First-principles data

An O atom (in Cl3HHfInO2; bonded to H and In; accepting an H bond from O) of the adsorbed product of the step In-O-H* + HfCl4 → In-O-HfCl3* + HCl (earlier: InMe3 binds at O-H and loses Me as CH4, then H2O replaces the grafted group's Me with OH, releasing CH4 (twice)) on low-cristobalite SiO2 (101) facet terminated by single silanols at 4.9/nm² (coverage 0.61 per nm²) was studied in r2SCAN+rVV10 (remark: the product may have lower forms), where its bond distance R(O–H) equals 0.96 Å, its bond distance R(O–In) equals 1.99 Å, its accepted H-bond length (H···acceptor, O donor) equals 1.70 Å and its vertical distance above the highest heavy atom of the adsorbate-free surface equals 1.7 Å.